compound, space group, system, theory, remark, result
Cu2CdPbS3Te, #8, -, PBEsol, -, mean distance d_avg of the 4 nearest atoms from the Cu site 2.349 Å
ZrPtSSe3, #6, -, MACE-MPA-0+D3(BJ) (machine-learned potential), -, heat of formation -0.81 eV per atom
LiHg2AlSe4, #82, -, r²SCAN, -, heat of formation -0.75 eV per atom
Sr2Au2Bi, #71, -, PBEsol, -, volume per atom 27.6 A^3/atom
KAgCl3, #167, "(0001) biaxial strain, ε_∥ = +1.6%, ε_⊥ = 0", HSE06, "doubtful: the run may have ended in a false, metastable or unconverged electronic or spin state", density of states within about 0.2 eV of the Fermi energy 0.227 states/eV per atom
Cu3SbTe4, #121, -, PBEsol, -, density of states within about 0.2 eV of the Fermi energy 0.367 states/eV per atom
CaMgFeGa2, P4/mmm, -, PET-OMat-S (machine-learned potential), not the ground state, frequency of the lowest Γ-point optical mode (negative values denote imaginary frequencies) 48.87 1/cm
In2BiSe, #123, -, optB86b-vdW, -, density of states within about 0.2 eV of the Fermi energy 0.385 states/eV per atom; ⟨v_F⟩ 9.041 10⁵ m/s
MgZr2Mo, #123, "+2.25% strain along [001], no Poisson relaxation", r2SCAN+rVV10, -, "density of states within about 0.2 eV of the Fermi energy 0.915 states/eV per atom; ⟨v_F⟩ 3.210 10⁵ m/s; strain energy per atom 2.498 meV atom⁻¹; uniaxial stress (+ tensile, − compressive) 1.762 GPa"
Ca3SbBrCl2, #123, -, PBEsol, -, θ_D from elastic constants 282.3 K
Nb2WVO8, #65, -, PBEsol, not the ground state; doubtful, volume per atom 11.1 A^3/atom
AsOF, Pnma, -, HSE06+D3(BJ), -, volume per atom 14.3 A^3/atom
VCuAl, #129, -, PET-OMAD-S (machine-learned potential), -, heat of formation -0.19 eV per atom
CHCl3 (trichloromethane), #173, under 3 GPa, HSE06+D3, -, computed energy gap 6.63 eV
RbLiWO4, #173, -, TM, -, volume per atom 17.7 A^3/atom
In2Ga2ZnCuO8, Pm, -, HSE06, -, computed energy gap 1.91 eV